Calculated properties

Cd2Y4Au4ZnAgIn6 (space group Imm2, #44) by HISS → calculated band-gap energy 0.0 eV
MnCoNi4 (space group Pmmm, #47) by r2SCAN → calculated band-gap energy 0.0 eV
Li2MgGeTe4 (space group I-4, #82) by HSE06 → calculated band-gap energy 2.0 eV
C22H19NOSe (space group P1, #1), pressure: 2 GPa by HISS → calculated band-gap energy 3.3 eV
Nb2MoIr (space group Fm-3m, #225) by HSE06 → calculated band-gap energy 0.0 eV
FeRu3 (space group I4/mmm, #139) by TM (remark: not the ground state) → calculated band-gap energy 0.0 eV
Mo3SSe5 (space group Cm) by GFN1-xTB (tight binding) → calculated band-gap energy 1.3 eV
Cl (space group P2_1/c, #14) by HSE06+D3 (remark: doubtful: it relaxed to a cell whose proportions differ from the given one's by over 8%) → calculated band-gap energy 4.4 eV